Simulation summary

* TaW4 [I4/m, no. 87]: DFT (r2SCAN) tantalum 5d occupation number per atom 4.0, centroid of the occupied Ta 5d PDOS (EF = 0) -2.60 eV, tungsten 5d occupation number per atom 4.9, centroid of the occupied W 5d PDOS (EF = 0) -2.80 eV
* YZrGa [I4/mmm, no. 139]: DFT (r2SCAN) λ at the reflectance dip 470 nm, dip reflectivity R_dip 37 %
* TiMn2Ga4 [I4/mmm, no. 139]: DFT (r2SCAN) (remark: metallic, and in good metals electrons carry most of the heat) B/G ratio 1.42, speed of sound (longitudinal) 5.03 km s⁻¹, vt 3.03 km s⁻¹, mean acoustic wave velocity 3.35 km s⁻¹, θD 407 K, amorphous limit of the lattice thermal conductivity 1.0 W m-1 K-1
* SrCu2Si2 [I4/mmm, no. 139]: DFT (r2SCAN) interband ε2 at 3 eV 11, interband ε2 at 5 eV 7.0
* Sr6Bi2Al12O27 [R3]: DFT (r2SCAN) mean Bader effective charge QB of Sr 1.66 e, mean Bader effective charge QB of Bi 1.84 e, mean Bader effective charge QB of Al 2.56 e, mean Bader effective charge QB of O -1.64 e
* AgAuSn4 [P2/m, no. 10]: DFT (r2SCAN) partial DOS of Ag 4d states at EF per eV and Ag atom 0.087, partial DOS of Au 5d states at EF per eV and Au atom 0.11, partial DOS of Sn 5s states at EF per eV and Sn atom 0.12, partial DOS of Sn 5p states at EF per eV and Sn atom 0.43
* GeNbS2 [P63/mmc]: DFT (r2SCAN) formation enthalpy -0.80 eV/atom
* FeCo7Ni4 [P-1]: DFT (r2SCAN) calculated band gap 0.00 eV
* LaCdAsO [P4/nmm, no. 129]: r2SCAN + SOC valence-band spin splitting 0.00 meV, valence-band spin-splitting constant 0.00 eV Å, spin-orbit-induced spin splitting in the conduction band 0.00 meV, spin-splitting parameter α of the conduction band 0.00 eV Å
* V6Mo3Mn [P21/m]: DFT (r2SCAN) formation enthalpy -0.10 eV/atom
* Au2Sn [Pnma, no. 62]: DFT (r2SCAN) principal component of the electric field gradient at the tin site -6.13 ×10²¹ V/m², Sn quadrupolar asymmetry parameter ηQ 0.02
* Sr3Cd8Ge4 [I4/mmm, no. 139]: DFT (r2SCAN) ħω_p (intraband, unscreened) 3.93 eV, minimum unscreened plasma energy over polarizations 1.86 eV, lowest volume plasmon energy Ep 10.48 eV, solar-weighted absorptance of an optically thick sample 47 %, light transmittance τv of a 10 nm layer 24 %, hyperbolic spectral bandwidth Δ(ħω) 0.37 eV